Calculated properties

the second intermediate in the aqueous cleavage of the Zr-O bond of Zr(OH)3-OZr(OH)3 (a cluster model of ZrO2) by HF, 4 further explicit waters, etchant at 1 mol/L, a path on which the metal first binds the new group; at this point: with the bond whole and a new group other than water on the metal by B3LYP-D4/C-PCM -> length of the Zr–O bond to the leaving group 2.202 angstrom, internuclear separation R(Zr–F) of the new bond 2.027 angstrom, entering group–reaction centre–leaving group bond angle 83 °